compound	symmetry	system	experimental value	method	remark	result
c-In2O3	-	O-site Se, total magnetic moment 0 μB for q = +6 and 1 μB for q = +5	-	HISS	it has rearranged away from the named sites; one charge is never the lowest (negative U); an unsure charge correction	mass-weighted displacement ΔQ between charge states +6 and +5 7.78 amu^½ Å; largest atomic displacement between the +6 and +5 charge states 1.33 Å
diffusion of the pair of substitutional Cl and a vacancy on Al sites along the (211) twin boundary in θ-CuAl2	-	-	-	r²SCAN	not checked against measurements; a lower path may exist	migration barrier Em, [01-1] direction 1.20 eV; migration energy in the plane, orthogonal to [01-1] 1.20 eV; minimum migration barrier over directions, relative to the bulk value -0.02 eV; migration barrier in the easiest direction minus the bulk's, plus the segregation energy -0.54 eV
BAs	F-43m	under a constant hydrostatic tension of 2 GPa	BAs (F-43m) at ambient pressure: a = 4.777 Å	GGA-PBEsol	-	unit cell dimension a 4.790 Å
bare (110) face of In0.5Ga0.5As	-	O atom (bonded to As and Ga of the surface) of adsorbed atomic O, adsorbed at a surface density of 0.69 × 10¹⁴ per cm²	-	r2SCAN ΔSCF on r2SCAN+rVV10 geometries	not checked against measurements; the alloy is an ordered stand-in; a bond of the surface opens	O 1s BE shift from O with 2 bonded H neighbors in H2O vapor -5.15 eV; ΔBE_initial(O 1s) vs. O bonded to 2 H in H2O(g) -0.08 eV; final-state contribution to the O 1s core-level shift relative to O bonded to 2 H in gas-phase H2O -5.07 eV
4H-SiC(0001) surface with 1 ML OH (one per outermost Si atom)	-	ordered monolayer of the silanetriol C11H26O3Si (O-H* + R-Si(OH)3 → O-Si(OH)2R* + H2O, R = undecyl), 4.07 molecules/nm², 1 per cell	-	rev-vdW-DF2	this kind of calculation missed its lab check; on the hexagonally stacked one of this polytype's two terraces; such changes were mostly too negative; the silanes aren't cross-linked; the uncoated slab has two close forms, which differ in work function	work function shift ΔΦ on coating (vacuum-level step, excluding band bending) 0.73 eV
amorphous Ta2O5 with an areal OH density of 4.7 groups/nm²	-	reaction O-H* + O-AlEt2* → (O)2AlEt* + C2H6 (later ligand exchange; following O-H* + AlEt3 → O-AlEt2* + C2H6; the grafted Al is bonded to one O and one OH of the surface), 1.27 nm² supercell	-	RPBE//r2SCAN+rVV10	not checked against measurements; one patch of a glass that a learned potential made	reaction energy to the separated products -0.82 eV; E_rxn to the isolated products, best site sampled -1.25 eV; ΔE_rxn (adsorbed products, before desorption) -0.73 eV; ΔE_des of the gaseous product -0.09 eV
the transition state of the gas-phase protolysis IrH(PF3)4 + HCl → IrCl(PF3)4 + H2	-	singlet path	-	ωB97X-D3(BJ)	-	imag. freq. (abs. value) 602 cm⁻¹; length of the extra iridium-hydrogen bond connecting the two reaction partners 1.77 Å; MBO of the extra Ir–H bond between the two reactants 0.27; Hirshfeld charge of the first reactant fragment 0.14 e
amorphous Si3N4 surface terminated with 4.3 NH2 and 4.3 NH per nm²	-	etch step (*N)2SiF2 + HF(g) → (*N)SiF3 + *NH (HF breaking the Si-N back bond, with a neighbouring group of the surface as the proton's relay; once the site has reacted with 1 HF), at the Si atom initially bonded to two F (1.59, 1.60 Å) and two N (1.72, 1.73 Å), 1.73 Å bond cleaved, 1.16 nm² surface cell	-	transition-state theory on RPBE//r2SCAN+rVV10	r2SCAN+rVV10 missed its lab check on barriers; its edge-sharing tetrahedra may be unusually reactive; one patch of a glass that a learned potential made; one site of one small amorphous model; the surface is metastable, as it has a lower form	log10 of the reaction rate per free site in s⁻¹ from the gas phase at 1 Torr and 250 °C -1.0; log10 of the reaction rate per free site in s⁻¹ from the gas phase at 1 Torr and 600 °C 0.8; log10 k (k in s⁻¹, reaction from the adsorbed state, 25 °C) -0.3; log10 k (k in s⁻¹, reaction from the adsorbed state, 250 °C) 5.6; log10 k (k in s⁻¹, reaction from the adsorbed state, 600 °C) 8.8
hcp Ru (10-13)[1-210] symmetric tilt grain boundary containing Zr	-	energetically preferred site, 0.67 nm² of boundary area per solute atom	-	r²SCAN	-	nearest Ru neighbour distance from the Zr solute 2.74 Å; Bader charge of solute Zr 1.62 e; Voronoi volume of the Zr solute 15.8 Å^3
amorphous Ga-Zn-O with Ga:Zn = 1:1	-	O atom (bonded to 2 Ga and 2 Zn; 3.33 Å from the defect) at an O vacancy holding two H (charge +2; as one H on metal and a hydroxyl; the missing O was bonded to 2 Ga and 1 Zn; nearest metals Ga at 1.9 Å, Ga at 1.9 Å, Ga at 3.5 Å, Zn at 3.8 Å and Ga at 3.8 Å)	-	LAK on r2SCAN geometries	such values missed their lab check; a learned potential made the glass; includes a lasting rearrangement of the glass	nuclear quadrupole coupling constant C_Q of ¹⁷O -3.86 MHz
SiFN(CH3)2 adsorbed on Ni/Si-terminated NiSi(010) (axes b < a < c)	-	-	-	rev-vdW-DF2	this method missed its lab check	formation energy with gas-phase CH4, NH3, SiH4, HF and H2 molecules as reference -1.58 eV
gaseous TiH	-	name: titanium monohydride	-	G0W0@ωB97X-D3(BJ)//ωB97X-D3(BJ)	not checked against measurements	ionisation energy of occupied level 1, counted from the highest, degenerate levels grouped 6.5 eV; ionisation energy of occupied level 2, counted from the highest, degenerate levels grouped 7.5 eV; ionisation energy of occupied level 3, counted from the highest, degenerate levels grouped 9.3 eV; ionisation energy of occupied level 4, counted from the highest, degenerate levels grouped 9.7 eV